DFT results

1. YKS<sub>2</sub> (space group P-3m1), on the lattice of KBiS2: DFT (PBEsol) static dielectric constant 13.4
2. potassium acid fluoride (space group R-3m): DFT (PBEsol) static dielectric constant 4.7